Simulation summary

1. a-InGaO (In:Ga = 3:1), In atom (bonded to 6 O; 3.50 Å from the defect) at an O vacancy (charge +2; the missing O was bonded to 4 In; nearest metals In at 2.4 Å, In at 2.5 Å, In at 2.6 Å, In at 3.1 Å and In at 3.2 Å): r2SCAN (remark: not checked against measurements; a learned potential made the glass; includes a lasting rearrangement of the glass; without the cell's charged background, about 0.2 eV higher per unit of positive charge; with the core hole its sign may differ) initial-state In 1s core-level binding energy shift relative to the In average in the defect-free film -0.21 eV, change in the atom's initial-state In 1s binding energy on introducing the defect 0.15 eV
2. amorphous InGaZnO4, In atom (bonded to 5 O; to 6 O without the defect; 2.20 Å from the defect) at an O vacancy (charge +2; the missing O was bonded to 1 In and 3 Zn; nearest metals Zn at 2.2 Å, In at 2.2 Å, Zn at 2.4 Å, Zn at 2.5 Å and Zn at 3.3 Å): r2SCAN (remark: not checked against measurements; a learned potential made the glass; without the cell's charged background, about 0.2 eV higher per unit of positive charge; with the core hole its sign may differ) initial-state In 1s core-level binding energy shift relative to the In average in the defect-free film 0.19 eV, change in the atom's initial-state In 1s binding energy on introducing the defect 0.70 eV
3. In-Ga-Zn oxide (amorphous, 2:2:1 metal atomic ratio), In atom (bonded to 6 O; 3.24 Å from the defect) at interstitial H (charge +1; as a hydroxyl; nearest metals Ga at 2.5 Å, Ga at 2.5 Å, In at 2.6 Å, Ga at 2.7 Å and In at 3.1 Å): r2SCAN (remark: not checked against measurements; a learned potential made the glass; without the cell's charged background, about 0.2 eV higher per unit of positive charge; with the core hole its sign may differ) initial-state In 1s core-level binding energy shift relative to the In average in the defect-free film -0.54 eV, change in the atom's initial-state In 1s binding energy on introducing the defect 0.10 eV
4. a-InZnO (In:Zn = 2:1), In atom (bonded to 7 O; to 6 O without the defect; 2.74 Å from the defect) at interstitial H (charge -1; as a hydroxyl; nearest metals In at 2.5 Å, Zn at 2.6 Å, In at 2.7 Å, In at 2.9 Å and In at 2.9 Å): r2SCAN (remark: not checked against measurements; a learned potential made the glass; it may ionize in a larger cell; metals trap two of the electrons, and in HSE06 such forms are almost never as stable as charge +1; includes a lasting rearrangement of the glass; without the cell's charged background, about 0.2 eV higher per unit of positive charge; with the core hole its sign may differ) initial-state In 1s core-level binding energy shift relative to the In average in the defect-free film 0.19 eV, change in the atom's initial-state In 1s binding energy on introducing the defect -0.20 eV
5. In-Ga-Zn oxide (amorphous, 3:1:2 metal atomic ratio), In atom (bonded to 6 O; 3.56 Å from the defect) at an O vacancy holding one H (charge +1; as H on metal; the missing O was bonded to 2 In, 1 Ga and 1 Zn; nearest metals Zn at 2.0 Å, In at 2.1 Å, Ga at 2.3 Å, In at 2.5 Å and Zn at 3.2 Å): r2SCAN (remark: not checked against measurements; a learned potential made the glass; without the cell's charged background, about 0.2 eV higher per unit of positive charge; with the core hole its sign may differ) initial-state In 1s core-level binding energy shift relative to the In average in the defect-free film 0.11 eV, change in the atom's initial-state In 1s binding energy on introducing the defect -0.01 eV
6. amorphous In-Ga oxide (In:Ga = 1:1), In atom (bonded to 6 O; 2.62 Å from the defect) at interstitial H (charge +1; as a hydroxyl; nearest metals Ga at 2.4 Å, In at 2.6 Å, Ga at 2.9 Å, In at 3.0 Å and In at 3.2 Å): r2SCAN (remark: not checked against measurements; a learned potential made the glass; without the cell's charged background, about 0.2 eV higher per unit of positive charge; with the core hole its sign may differ) initial-state In 1s core-level binding energy shift relative to the In average in the defect-free film 0.37 eV, change in the atom's initial-state In 1s binding energy on introducing the defect 0.43 eV
7. a-In2O3, In atom (bonded to 6 O; 3.37 Å from the defect) at interstitial H (charge +1; as a hydroxyl; nearest metals In at 2.7 Å, In at 2.7 Å, In at 2.7 Å, In at 2.8 Å and In at 2.9 Å): r2SCAN (remark: not checked against measurements; a learned potential made the glass; without the cell's charged background, about 0.2 eV higher per unit of positive charge; with the core hole its sign may differ) initial-state In 1s core-level binding energy shift relative to the In average in the defect-free film 0.05 eV, change in the atom's initial-state In 1s binding energy on introducing the defect 0.08 eV
8. In-Ga-Zn oxide (amorphous, 3:1:1 metal atomic ratio), In atom (bonded to 5 O; to 4 O without the defect; 2.62 Å from the defect) at an O vacancy (charge 0; the missing O was bonded to 2 In and 1 Zn; nearest metals In at 2.0 Å, Zn at 2.1 Å, In at 2.6 Å, In at 2.7 Å and Ga at 3.4 Å): r2SCAN (remark: not checked against measurements; a learned potential made the glass; it may ionize in a larger cell; with the core hole its sign may differ) initial-state In 1s core-level binding energy shift relative to the In average in the defect-free film 0.31 eV, change in the atom's initial-state In 1s binding energy on introducing the defect -0.13 eV
9. In-Ga-Zn oxide (amorphous, 10:1:1 metal atomic ratio), In atom (bonded to 5 O; 3.22 Å from the defect) at an O vacancy (charge 0; the missing O was bonded to 2 In and 1 Ga; nearest metals Ga at 1.8 Å, In at 2.1 Å, In at 2.6 Å, In at 3.1 Å and In at 3.2 Å): r2SCAN (remark: not checked against measurements; a learned potential made the glass; it may ionize in a larger cell; with the core hole its sign may differ) initial-state In 1s core-level binding energy shift relative to the In average in the defect-free film 0.15 eV, change in the atom's initial-state In 1s binding energy on introducing the defect 0.05 eV
10. In-Ga-Zn oxide (amorphous, 1:1:2 metal atomic ratio), In atom (bonded to 6 O; 3.69 Å from the defect) at an O vacancy holding two H (charge +2; as one H on metal and a hydroxyl; the missing O was bonded to 1 In, 1 Ga and 2 Zn; nearest metals In at 2.0 Å, Zn at 2.2 Å, Zn at 2.4 Å, Ga at 2.6 Å and Zn at 3.5 Å): r2SCAN (remark: not checked against measurements; a learned potential made the glass; includes a lasting rearrangement of the glass; without the cell's charged background, about 0.2 eV higher per unit of positive charge; with the core hole its sign may differ) initial-state In 1s core-level binding energy shift relative to the In average in the defect-free film 0.10 eV, change in the atom's initial-state In 1s binding energy on introducing the defect -0.03 eV
11. In-Ga-Zn oxide (amorphous, 4:1:1 metal atomic ratio), In atom (bonded to 5 O; 3.86 Å from the defect) at interstitial H (charge -1; as H on metal; nearest metals In at 1.9 Å, Zn at 2.0 Å, In at 2.0 Å, Ga at 3.2 Å and In at 3.5 Å): r2SCAN (remark: not checked against measurements; a learned potential made the glass; usually not the lowest form at this charge; without the cell's charged background, about 0.2 eV higher per unit of positive charge; with the core hole its sign may differ) initial-state In 1s core-level binding energy shift relative to the In average in the defect-free film -0.11 eV, change in the atom's initial-state In 1s binding energy on introducing the defect -0.21 eV
12. amorphous In-Ga-Zn oxide (In:Ga:Zn = 2:1:2), In atom (bonded to 6 O; 3.03 Å from the defect) at interstitial H (charge -1; as H on metal; nearest metals Zn at 1.6 Å, Ga at 1.8 Å, In at 3.0 Å, Zn at 3.5 Å and In at 3.5 Å): r2SCAN (remark: not checked against measurements; a learned potential made the glass; usually not the lowest form at this charge; includes a lasting rearrangement of the glass; without the cell's charged background, about 0.2 eV higher per unit of positive charge; with the core hole its sign may differ) initial-state In 1s core-level binding energy shift relative to the In average in the defect-free film -0.13 eV, change in the atom's initial-state In 1s binding energy on introducing the defect 0.07 eV
13. In-Ga-Zn oxide (amorphous, 2:1:1 metal atomic ratio), In atom (neighbours O at 2.10, 2.14, 2.19 and 2.25 Å; H at 1.83 Å; nearest metal Ga at 3.17 Å; 1.83 Å from the defect) at an O vacancy holding one H (charge +1; as H on metal; the missing O was bonded to 2 In and 1 Ga; nearest metals In at 2.1 Å, In at 2.1 Å, Ga at 2.8 Å, Zn at 3.7 Å and Ga at 3.9 Å): r2SCAN (remark: not checked against measurements; a learned potential made the glass; includes a lasting rearrangement of the glass; without the cell's charged background, about 0.2 eV higher per unit of positive charge; with the core hole its sign may differ) initial-state In 1s core-level binding energy shift relative to the In average in the defect-free film 0.52 eV, change in the atom's initial-state In 1s binding energy on introducing the defect 0.52 eV
14. In-Ga-Zn oxide (amorphous, 4:2:3 metal atomic ratio), In atom (bonded to 5 O; 3.37 Å from the defect) at an O vacancy (charge +2; the missing O was bonded to 3 In and 1 Ga; nearest metals In at 2.0 Å, In at 2.4 Å, In at 2.7 Å, Ga at 2.9 Å and In at 3.2 Å): r2SCAN (remark: not checked against measurements; a learned potential made the glass; without the cell's charged background, about 0.2 eV higher per unit of positive charge; with the core hole its sign may differ) initial-state In 1s core-level binding energy shift relative to the In average in the defect-free film 0.21 eV, change in the atom's initial-state In 1s binding energy on introducing the defect 0.31 eV
15. a-InZnO (In:Zn = 5:1), In atom (bonded to 5 O; 2.85 Å from the defect) at interstitial H (charge -1; as a hydroxyl; nearest metals In at 2.4 Å, In at 2.7 Å, In at 2.7 Å, In at 2.7 Å and In at 2.8 Å): r2SCAN (remark: not checked against measurements; a learned potential made the glass; it may ionize in a larger cell; metals trap two of the electrons, and in HSE06 such forms are almost never as stable as charge +1; without the cell's charged background, about 0.2 eV higher per unit of positive charge; with the core hole its sign may differ) initial-state In 1s core-level binding energy shift relative to the In average in the defect-free film -0.16 eV, change in the atom's initial-state In 1s binding energy on introducing the defect -0.18 eV
16. amorphous In-Ga oxide (In:Ga = 1:2), In atom (with a share of the trapped electrons; neighbours O at 2.11, 2.14 and 2.20 Å; nearest metal Ga at 2.69 Å; 3.51 Å from the defect) at interstitial H (charge -1; as a hydroxyl; nearest metals Ga at 2.5 Å, In at 2.6 Å, Ga at 2.6 Å, In at 2.8 Å and Ga at 2.9 Å): r2SCAN (remark: not checked against measurements; a learned potential made the glass; metals trap two of the electrons, and in HSE06 such forms are almost never as stable as charge +1; includes a lasting rearrangement of the glass; without the cell's charged background, about 0.2 eV higher per unit of positive charge; with the core hole its sign may differ) initial-state In 1s core-level binding energy shift relative to the In average in the defect-free film 0.34 eV, change in the atom's initial-state In 1s binding energy on introducing the defect -0.38 eV
17. In-Ga-Zn oxide (amorphous, 5:1:6 metal atomic ratio), In atom (bonded to 5 O; 2.59 Å from the defect) at an O vacancy holding two H (charge +2; as one H on metal and a hydroxyl; the missing O was bonded to 3 In; nearest metals In at 2.0 Å, In at 2.3 Å, In at 2.6 Å, In at 2.9 Å and In at 3.3 Å): r2SCAN (remark: not checked against measurements; a learned potential made the glass; without the cell's charged background, about 0.2 eV higher per unit of positive charge; with the core hole its sign may differ) initial-state In 1s core-level binding energy shift relative to the In average in the defect-free film 0.20 eV, change in the atom's initial-state In 1s binding energy on introducing the defect 0.23 eV
18. amorphous In-Ga-Zn oxide (In:Ga:Zn = 5:1:3), In atom (bonded to 5 O; 2.66 Å from the defect) at an O vacancy holding one H (charge +1; as H on metal; the missing O was bonded to 3 In and 1 Zn; nearest metals In at 2.0 Å, In at 2.2 Å, Zn at 2.2 Å, In at 2.7 Å and In at 3.5 Å): r2SCAN (remark: not checked against measurements; a learned potential made the glass; without the cell's charged background, about 0.2 eV higher per unit of positive charge; with the core hole its sign may differ) initial-state In 1s core-level binding energy shift relative to the In average in the defect-free film 0.39 eV, change in the atom's initial-state In 1s binding energy on introducing the defect 0.17 eV
19. amorphous In-Ga-Zn oxide (In:Ga:Zn = 1:3:6), In atom (bonded to 6 O; 3.85 Å from the defect) at an O vacancy holding one H (charge +1; as H on metal; the missing O was bonded to 1 In, 1 Ga and 2 Zn; nearest metals Ga at 1.9 Å, Zn at 2.0 Å, Zn at 2.4 Å, In at 2.8 Å and Zn at 3.6 Å): r2SCAN (remark: not checked against measurements; a learned potential made the glass; without the cell's charged background, about 0.2 eV higher per unit of positive charge; with the core hole its sign may differ) initial-state In 1s core-level binding energy shift relative to the In average in the defect-free film -0.02 eV, change in the atom's initial-state In 1s binding energy on introducing the defect -0.02 eV